First-principles data

When a two-dimensional crystal of HAlO2 is calculated with WC, the electron affinity is 1.08 eV. When the (11-20) surface of CuPt-ordered InGaSb2 (R3m) (8.9 Å film) is calculated with HSE, the electron affinity is 3.68 eV. We ran r2SCAN+D4 on a Zn2SrSb2(10-11) slab (No. 164) (6.9 Å thick) and found that its electron affinity is 3.66 eV. When a two-dimensional crystal of MoWO6 (No. 6) (1-layer) is calculated with GGA-PBEsol (remark: doubtful), the electron affinity is 7.55 eV. We ran GGA-PBE on a β-cristobalite silica(110) slab (No. 122) (5.3 Å thick) and found that its electron affinity is 3.07 eV. Experiment gives SiO2 (phase not stated) an electron affinity of 0.9 eV. We ran r²SCAN on the (110) surface of BN (F-43m) (9.0 Å film) and found that its electron affinity is 4.02 eV. In the lab, BN (cubic, F-43m) shows an electron affinity of -0.3 eV. When the (11-20) surface of CdHgSSe (R3m) (6.5 Å film) is calculated with HSE, the electron affinity is 4.26 eV. When a two-dimensional crystal of In3Se2S (No. 8) (1-layer) is calculated with PBE+D3(BJ), the electron affinity is 4.41 eV. We ran PBE+D3(BJ) on an Al2Ga2InSb5(11-20) slab (No. 160) (4.4 Å thick) and found that its electron affinity is 3.74 eV. We ran GGA-PBEsol on an anatase hafnia(001) slab (5.2 Å thick) and found that its electron affinity is 2.08 eV. Experimentally, HfO2 (phase not stated) has an electron affinity of 2.5 eV. When a neutral vacancy on the S sublattice (site 1 of 4) in a sheet of Mo3S4Te2 (27 atoms per supercell) is calculated with GGA-PBEsol (remark: doubtful), the electron affinity is 3.99 eV. When a Li3Na3Cl4I2(110) slab (No. 10) (10.4 Å thick) is calculated with HSE06@PBE, the electron affinity is 2.24 eV.